First-principles data

According to HSE06 + SOC, conduction electrons in α-aluminium oxide hydroxide has a S (900 K, doping 1e+18 cm⁻³) of -519 μV/K, a S (900 K, doping 1e+19 cm⁻³) of -323 μV/K and a S (900 K, doping 1e+20 cm⁻³) of -144 μV/K.
At the r²SCAN + SOC level, trigonal Al₂H₂Sr (P-3m1, no. 164) (remark: The undoped crystal's own electrons and holes change the coefficient by 10 μV/K or more up to 10²⁰ per cm³ at 300 K, up to 10²⁰ at 600 K and up to 10²⁰ at 900 K, and the second set's often at heavier doping and lower temperature too. Those values, of which some even have their sign reversed, hang on the overlap, and on giving electrons and holes the same relaxation time. r2SCAN can close a real gap. HSE06 gives these bands no gap) shows a σ/τ (undoped, 300 K) of 40 ×10¹⁸ per Ω m s, a σ/τ (undoped, 600 K) of 42 ×10¹⁸ per Ω m s and a σ/τ (undoped, 900 K) of 46 ×10¹⁸ per Ω m s.